Simulation summary

clean Ru(0001) surface, one impact of a neutral 25 eV H atom, arriving at 90° to the surface plane, directed at a point 0.1 Å from the highest ruthenium atom, line of approach 0.10 Å from top Ru and 1.48 Å from Ru 2.0 Å down from the top, target at 0 K by r2SCAN molecular dynamics (remark: not checked against measurements; the pseudopotentials make the closest collision's repulsion too high; one trajectory, not a mean; leaves out the loss to the electrons, which may be larger) → θ_f (scattered H, from normal) 19 deg, lab-frame scattering angle of reflected H w.r.t. its incident direction 161 deg